First-principles data

rev-vdW-DF2//r²SCAN+rVV10 run on α-quartz SiO2(0001) with 9.7 geminal silanols per nm², etch step (*O)2SiF2 + HCl(g) + NH3(g) → (*O)SiClF2 + *OH + NH3(g) (HCl breaking the Si-O back bond, with NH3 as the proton's relay), 1.44 nm² cell (remark: not checked against measurements; a proton is already shared or passed in the adsorbed state) finished: co-adsorption energy of both molecules before reaction (negative if bound) = -1.51 eV